{"compound": "CaTlSbCl6", "space_group": "P312, No. 149", "system": "neutral Cl-site vacancy, relative to the pure elements, supercell of 27 atoms", "method": "DFT (r2SCAN)", "defect formation enthalpy ΔHf [eV]": 2.89}
{"compound": "Al6N3P2As", "space_group": "Pm, No. 6", "system": "neutral Al-site vacancy (site 6 of 6), relative to the pure elements, supercell of 24 atoms", "method": "DFT (LDA)", "remark": "doubtful: it includes the strain energy of another functional's geometry", "defect formation enthalpy ΔHf [eV]": 3.00}
{"compound": "Sc4VRu5", "space_group": "P4/mmm", "system": "neutral Ru vacancy (site 1 of 3), 40-atom cell, from the pure elements", "method": "DFT-PBEsol", "defect formation enthalpy ΔHf [eV]": 0.84}
{"compound": "NbRuGe", "space_group": "P-6m2, No. 187", "system": "neutral Ru antisite on the Ge site, relative to the pure elements, supercell of 36 atoms", "method": "r²SCAN+D3(BJ)-ATM", "remark": "doubtful", "defect formation enthalpy ΔHf [eV]": 1.95}
{"compound": "Ga8PAs6Sb", "space_group": "Pm", "system": "neutral Ga vacancy (site 3 of 8), 32-atom cell, from the pure elements", "method": "DFT (r2SCAN)", "remark": "doubtful", "defect formation enthalpy ΔHf [eV]": 3.42}
{"compound": "Rh6B2Sn3Bi2", "space_group": "P-62m, No. 189", "system": "neutral Bi-site vacancy, relative to the pure elements, supercell of 26 atoms", "method": "DFT (r2SCAN)", "defect formation enthalpy ΔHf [eV]": 1.74}
{"compound": "ZrMoSeTe3", "space_group": "P3m1, No. 156", "system": "neutral Te-site vacancy (site 3 of 3), relative to the pure elements, supercell of 24 atoms", "method": "optB86b-vdW", "remark": "doubtful: it includes the strain energy of another functional's geometry", "defect formation enthalpy ΔHf [eV]": 1.56}
{"compound": "In4Ga2PAs5", "space_group": "Pm, No. 6", "system": "neutral As-site vacancy (site 3 of 5), relative to the pure elements, supercell of 24 atoms", "method": "DFT (r2SCAN)", "defect formation enthalpy ΔHf [eV]": 2.75}
{"compound": "Rb2Cd5As4", "space_group": "Cmcm, No. 63", "system": "neutral Cd-site vacancy (site 2 of 3), relative to the pure elements, supercell of 44 atoms", "method": "PET-MAD-S 1.6 (machine-learned potential)", "defect formation enthalpy ΔHf [eV]": 1.11}
{"compound": "Ge2Sb4SeTe7", "space_group": "Pm", "system": "neutral Sb-on-Ge antisite (site 1 of 2), 28-atom cell, from the pure elements", "method": "hybrid DFT (HSE06)", "remark": "doubtful: it includes the strain energy of another functional's geometry", "defect formation enthalpy ΔHf [eV]": 0.39}
{"compound": "Mn2FeInN", "space_group": "P4/mmm, No. 123", "system": "neutral Fe antisite on the In site, relative to the pure elements, supercell of 30 atoms", "method": "r²SCAN+rVV10", "remark": "doubtful: it includes the strain energy of another functional's geometry", "defect formation enthalpy ΔHf [eV]": -0.26}
{"compound": "K2B2S7", "space_group": "P-1, No. 2", "system": "neutral K-site vacancy, relative to the pure elements, supercell of 44 atoms", "method": "DFT-PBEsol", "remark": "doubtful: it relaxed to a cell whose proportions differ from the given one's by over 8%", "defect formation enthalpy ΔHf [eV]": 3.54}